Computed values

Crystal & System & Method & Remark & Result \\
\hline
β-phase Si$_{3}$N$_{4}$ (0001) surface functionalized with OH at 6.0 groups/nm² and NH at 6.0 groups/nm² & etch step (*N)2Si(OH)2 + H2O(g) + H2O(g) → (*N)Si(OH)3 + *NH + H2O(g) (H2O breaking the Si-N back bond, with a second H2O as the proton's relay; once the site has reacted with 1 H2O; the site also has a dative bond to *NH2), 1.50 nm² cell & r2SCAN+rVV10 & not checked against measurements; the surface is metastable, as it has a lower form & co-adsorption energy of the two reactant molecules (negative if bound) -1.32 eV \\
amorphous SiO2 with 4.1 OH per nm² & etch step (*O)2Si(OH)2 + HF(g) + H2O(g) → (*O)SiF(OH)2 + *OH + H2O(g) (HF breaking the Si-O back bond, with H2O as the proton's relay), at a site where one Si atom starts bonded to O at 1.60, O at 1.63, O at 1.64, O at 1.64 Å, 1.45 nm² cell & r2SCAN+rVV10 & not checked against measurements; one patch of a glass that a learned potential made; one site of one small amorphous model; the surface is metastable, as it has a lower form & co-adsorption energy of both molecules before reaction (negative if bound) -1.41 eV; reaction energy from the separated reactants to the separated products -0.58 eV; reaction energy from the separated reactants to the separated products, at the best site found -0.83 eV; energy of reaction from the isolated reactants to the adsorbed products, without desorption -1.25 eV \\